Simulation summary

Formula  Space group  Case  Method  Result
TeOI2  Pmmn  -  GW (G₀W₀@HSE06)  calculated lowest direct bandgap 2.419 eV
Hg₃BeS₄  P4̄3m  under biaxial strain of +2.4% in the (001) plane, other dimensions fixed  HSE06  calculated lowest direct bandgap 1.348 eV; elastic strain energy 11.01 meV/atom; mean in-plane stress (negative in compression) 3.131 GPa